Simulation summary

formula; system; method; remark; ICOHP(O-Ga), mean for added O bonded to 3 Ga [eV]; ⟨ICOBI⟩(O–Ga), added O, CN_Ga = 3
initially bare GaN(10-10), after replacing 2 N by 3 O at 3.0 places per nm²; 0.99 nm² cell; r2SCAN+rVV10; from a provisional projection; -5.47; 0.58